{"compound": "clean (110) surface of GaAs", "system": "surface As atom (bonded to 3 Ga, and to Ru of the adsorbate; 0.1 Å below the adsorbate-free surface's top heavy atom) beside intact adsorbed RuO4, coverage 0.74 per nm²", "method": "r²SCAN+rVV10", "remark": "partly dissociated, with a bond stretched by over 18%; a bond of the surface opens", "As-Ga bond length (min) [angstrom]": 2.48, "d_max(As–Ga) [angstrom]": 2.53, "bond length between surface As and adsorbate Ru [angstrom]": 2.60}